According to PBEsol ΔSCF on r2SCAN geometries, an Al atom (bonded to 1 O at 1.90 Å and 5 Ti at 2.76 to 3.14 Å; 2.7 Å from the defect's centre; in the electrode's outer plane) at a Ti vacancy (in the electrode's outer plane) in a stack of Ti$_{3}$AlC(001)/monoclinic HfO$_{2}$(001)/Ti$_{3}$AlC(001) (remark: atoms' shifts narrowly missed their lab check; one small model of the interface; atoms move off their sites; the stack's own moments are left out) has a Fermi-level-referenced Al 2p binding energy (calibrated with one measured line) of 73.23 eV.

At the r2SCAN ΔSCF level, an Al atom (bonded to 4 O at 1.77 to 1.88 Å; 2.6 Å from the defect's centre; 2.5 Å into the amorphous Al2O3 from the electrode's outer plane) at H on O's site (1.0 Å outside the electrode's outer plane) in a stack of amorphous Al2O3 between Mo(110) electrodes with 6.2 more O per nm² (remark: atoms' shifts narrowly missed their lab check; one small model of the interface; the stack has a lower, rebuilt form; the oxide's binding energies are probably too high) shows a Fermi-level-referenced Al 2p binding energy (calibrated with one measured line) of 74.43 eV.

According to PBEsol ΔSCF on r2SCAN geometries, an added Al atom (bonded to 1 O at 1.78 Å and 4 N at 1.93 to 2.23 Å; in the electrode's outer plane) at Al on Ta's site (in the electrode's outer plane) in a stack of amorphous HfO2 between TaN(001) electrodes with 4.8 more O per nm² (remark: atoms' shifts narrowly missed their lab check; one small model of the interface; the stack has a lower, rebuilt form; the oxide's binding energies are probably too high) has a Fermi-level-referenced Al 2p binding energy (calibrated with one measured line) of 74.66 eV.